{"formula": "tetragonal HgF", "sg": "No. 139", "xc": "HSE06@PBE", "computed minimum vertical band gap [eV]": 3.412}
{"formula": "tetragonal ZrHfSr2O6", "sg": "No. 123", "xc": "HSE06@PBE", "computed minimum vertical band gap [eV]": 5.689}
{"formula": "body-centered tetragonal ZnO", "xc": "HSE06", "computed minimum vertical band gap [eV]": 2.558, "experiment": "ZnO (wurtzite, P63mc): band gap = 3.2 eV"}
{"formula": "wurtzite GaAs", "sg": "P63mc", "xc": "LDA", "computed minimum vertical band gap [eV]": 0.517, "experiment": "GaAs (zincblende, F-43m): band gap = 1.4 eV"}
{"formula": "trigonal Hg3S2Se", "sg": "No. 156", "xc": "PBE0", "computed minimum vertical band gap [eV]": 0.640}
{"formula": "SrGa2As2", "sg": "P21/c", "case": "-2% biaxial strain in the (001) plane", "xc": "HSE06@PBE", "remark": "doubtful: the k-points may have missed a band edge, or a crossing of bands", "computed minimum vertical band gap [eV]": 1.879}
{"formula": "trigonal In2SeS", "sg": "No. 164", "xc": "PBE0@PBE", "computed minimum vertical band gap [eV]": 1.912}
{"formula": "diamond-cubic Ge", "sg": "Fd-3m", "xc": "SCAN", "remark": "doubtful: the gap is so narrow that the bands may be crossed or inverted", "computed minimum vertical band gap [eV]": 0.064}